W2Cr3Mo (Amm2) by r²SCAN => average distance from Mo to its 14 nearest neighbors 2.785 Å
Mo₂NbW (Ama2, orthorhombic) by r²SCAN => average distance from Mo to its 14 nearest neighbors 2.958 Å